## zinc blende InSb (space group No. 216), point defect V_Sb^{0}, 32-atom supercell, Sb-rich conditions
DFT (PBE) results
defect formation enthalpy ΔH_f: 2.2 eV

## WMoS4, 2D form, +1% in-plane biaxial strain
HSE06@PBE results
conduction band minimum below the vacuum level: 3.8 eV

## Li2HCl (space group No. 166), (10-10) surface, 6.7 Å thin film
DFT (PBEsol) results
surface energy σ: 0.4 J m⁻²

## HfCoNiSi2 (space group No. 119)
MACE-MPA-0 (machine-learned potential) results
remark: without LO-TO splitting
highest phonon wavenumber at q = 0 (without LO–TO splitting): 478 cm^-1

## CsLiS (space group No. 194), (11-20) surface, 4.3 Å thin film
HSE06@PBE results
calculated bandgap: 2.9 eV

## NiCuZn2 (space group Pmmm)
DFT (PBEsol) results
atomic volume: 12 Å³/atom

## Mg2Ge, film with its surfaces parallel to the (111) planes, thickness ≈ 11 Å, Sn substituted for the outermost Mg
DFT (PBE) results
electron work function: 3.9 eV

## PdSeTe (space group No. 29)
DFT (PBEsol) results
volumetric mass density: 8.101 g/cm³
mean nearest-neighbour distance: 2.605 Å
a-axis lattice constant: 6.365 Å
unit-cell parameter b: 6.331 Å
unit-cell edge length c: 6.368 Å
mean separation ⟨d⟩ between tellurium and its 3 closest neighbors: 2.696 Å

## Pb10ZnCdTe12 (space group C2/m)
r2SCAN meta-GGA results
formation energy per atom: -0.5 eV atom⁻¹

## MnP-type VAs, (001) surface, 9.4 Å thin film
DFT (PBE) results
mean nearest-neighbour distance: 2.450 Å
geometric slab thickness excluding atomic radii: 8.816 Å
minimum interatomic distance: 2.409 Å

## Al2AsBi (space group No. 160), (11-20) surface, 4.2 Å thin film
r2SCAN meta-GGA results
conduction band minimum below the vacuum level: 3.5 eV

## GeSSe (space group No. 156)
r2SCAN+D3(BJ) results
atomic volume: 21 Å³/atom

## beta-TaNO (space group P21/c), (010) surface, 7.6 Å film
DFT (PBE) results
mean nearest-neighbour distance: 1.976 Å
geometric slab thickness excluding atomic radii: 6.540 Å
minimum interatomic distance: 1.901 Å

## trigonal Te (space group No. 152), (0001) surface, 11.9 Å thin film
WC results
surface energy σ: 0.3 J m⁻²

## CsRbBrI (space group I4/mmm)
DFT (PBEsol) results
volumetric mass density: 4.409 g/cm³
mean nearest-neighbour distance: 3.693 Å
a-axis lattice constant: 6.093 Å
unit-cell edge length c: 17.25 Å
mean separation ⟨d⟩ between cesium and its 14 closest neighbors: 3.985 Å
mean separation ⟨d⟩ between rubidium and its 14 closest neighbors: 3.976 Å

## MnCoNi2 (space group Pmmm), (110) surface, 4.1 Å film
DFT (PBE) results
remark: doubtful
total magnetic moment per atom: 1.7 μ_B/atom